Mg2Zn4SeTe5 in P3m1 by DFT-PBEsol -> minimum optical phonon frequency ω_min at the Γ point (imaginary modes negative) 22.31 cm-1
KTaO3 in Pm-3m by HSEsol -> calculated bandgap energy 3.41 eV [experimental value: band gap 3.5 eV (perovskite)]
Cd2Zn5S5Se2 in R3m by DFT-PBEsol -> volume per atom 21.7 Å³/atom
Sr2FeNbO6 in C2/m, -1.2% uniaxial strain along [010] by DFT-HSE06 (remark: not the ground state) -> maximum distance from Fe to its first-shell neighbors 2.027 Å, average strain perpendicular to the loading direction 0.296 %
Ti4Ru3Cu in Pmmm by DFT-r2SCAN -> mean density of states in a window of roughly ±0.4 eV centred on E_F 0.577 states/eV per atom
TaNi in Pm-3m by DFT-HSE06 -> volume per atom 14.2 Å³/atom
Zr10CrW in P-1 by DFT-r2SCAN -> mean density of states in a window of roughly ±0.4 eV centred on E_F 1.272 states/eV per atom
CaGeP2O8 in C2/c by DFT-PBEsol -> ΔE_f -2.43 eV/atom
PuSe2 in P4/nmm, +1.5% biaxial strain parallel to (001), zero out-of-plane strain by DFT-PBEsol -> mean NN distance 2.928 Å, shortest Se nearest-neighbour distance 2.899 Å, maximum distance from Se to its first-shell neighbors 3.025 Å
Na2CuCl3 in I4/mmm by MACE-MPA-0 (machine-learned potential) -> elastic stiffness coefficient c44 13.43 GPa, Hill-averaged Poisson ratio 0.289, longitudinal acoustic velocity (polycrystalline average) 3.836 km s⁻¹, isotropic aggregate V_S 2.091 km s⁻¹, Debye characteristic temperature from elastic data 252.2 K
ZrTiMo2Si2 in Pmn21 by DFT-r2SCAN -> bulk elastic modulus 190 GPa
Hf2PdNiSi4 in Pm by DFT-HSE06 -> calculated bandgap energy 0.00 eV
TaRu3 in Pm-3m, on the lattice of VRu3 by MS-PBEl -> mean density of states in a window of roughly ±0.2 eV centred on E_F 0.963 states/eV per atom, mean carrier speed at the Fermi energy 5.460 10⁵ m/s
TiNbSi4 in C2/m, (001) plane strained biaxially by -1.5% by DFT-r2SCAN -> unit cell dimension a 13.61 Å, cell parameter along the b axis 3.476 Å, c-axis lattice parameter 7.241 Å, density 4.907 g/cm³, mean NN distance 2.485 Å, shortest Ti nearest-neighbour distance 2.575 Å
BeCaTe2 in I-42d by MACE-MPA-0 (machine-learned potential) -> ΔE_f -0.87 eV/atom
TaMoCo5Ni in P4/mmm by DFT-PBEsol -> ΔE_f -0.18 eV/atom